{"compound": "(112)-oriented orthorhombic Sr₂Pt₂Cu surface", "space_group": "#71", "method": "DFT (r2SCAN)", "surface energy per unit area [J/m^2]": 0.85}
{"compound": "Ba2Sr2CaTi5O15", "space_group": "Amm2", "system": "(010) surface", "method": "DFT (r2SCAN)", "surface energy per unit area [J/m^2]": 1.15}